First-principles data

YScIn2N4 (space group P-42m) was studied in rSCAN, where its ΔE_mix vs. P-43m YSc3N4 and P-43m YIn3N4 equals -0.227 meV/atom.